When V_O near the a-Al₂O₃/a-SiO₂ interface (6.1 Å into the amorphous SiO2 from interface 1, total charge 0, reaction: among the atoms of Si-Si + HF, a step that breaks F-H and forms Si-H and Si-F) is calculated with RPBE (remark: one path at one site in one model; may include a change elsewhere in the stack; the reactants have a lower arrangement; not checked against measurements), the reaction energy is -3.89 eV.
We ran HISS on a near-interface Ga dangling bond backed by three N, SiO₂ on GaN(1-100) (0.7 Å into the GaN from interface 2, total charge 0, reaction: Ga• + HF → Ga-F + H) (remark: one path at one site in one model; an end point may not be fully relaxed; not checked against measurements) and found that its reaction energy is 0.72 eV.
When a silicon dangling bond back-bonded to three oxygen atoms near the interface of SiO₂ with Si₀.₇₅Ge₀.₂₅(001) coherently strained to Si (3.6 Å into the amorphous SiO2 from interface 2, total charge 0, reaction: Si-H + NH3 → Si-NH2 + H2) is calculated with RPBE (remark: one path at one site in one model; the reactants have a lower arrangement; the products have a lower arrangement; not checked against measurements), the reaction energy is -0.31 eV.
We ran r2SCAN+rVV10 on a threefold-coordinated Si atom with one dangling bond and three Si neighbours, near the interface between HfO₂ and Si(001) (0.7 Å into the Si from interface 2, the lower (001) face of Si against HfO2, total charge 0, reaction: Si• + HF → Si-F + H) (remark: one path at one site in one model; the released atom ends up bonded, not free; the reactants have a lower arrangement; a carrier stays in the bands, so the reacting atoms have another charge; not checked against measurements) and found that its reaction energy is -0.77 eV.